First-principles data

* wolframite InTaO4 in P2/c: BEEF-vdW formation energy per atom -2.4 eV atom⁻¹
* orthorhombic GeS in Pnma, no. 62: DFT (PBEsol) formation energy per atom -0.3 eV atom⁻¹; vs experimental value: formation enthalpy = -69 kJ/mol, or -0.358 eV/atom (orthorhombic)
* K2FeGe3Se8 in P21, no. 4: r2SCAN+D4 formation energy per atom -0.6 eV atom⁻¹
* Tl3PS4 in Pnma, no. 62: revPBE (remark: it relaxed far from the starting structure) formation energy per atom -0.4 eV atom⁻¹
* CsLu7Se11 in Cmce, no. 64: vdW-DF2 formation energy per atom -1.8 eV atom⁻¹
* rock-salt NbC in Fm-3m, on the r2SCAN structure: RPA formation energy per atom -0.7 eV atom⁻¹; vs experimental value: formation enthalpy = -138 kJ/mol (298 K)
* chalcopyrite MnGeAs2: revPBE+D3 formation energy per atom 0.0 eV atom⁻¹
* Magnéli phase V5O9 in P-1: revPBE formation energy per atom -2.2 eV atom⁻¹; vs experimental value: formation enthalpy = -3380.4 kJ/mol (298 K)
* Cs2SnP2Se6 in P21/c: AM05 formation energy per atom -0.6 eV atom⁻¹
* anglesite (PbSO4) in Pnma: r2SCAN+D4 formation energy per atom -1.6 eV atom⁻¹; vs experimental value: formation enthalpy = -219.5 kcal/mol (single crystal, 298 K)
* Cs2CuCl4 in Pnma, no. 62: optB86b-vdW formation energy per atom -1.6 eV atom⁻¹
* ottemannite Sn2S3 in Pnma, no. 62: PET-OMATPES (a learned potential that was trained on r2SCAN), at its own relaxed structure and not DFT's formation energy per atom -0.5 eV atom⁻¹; vs experimental value: formation enthalpy = -63 kcal/mol (298 K)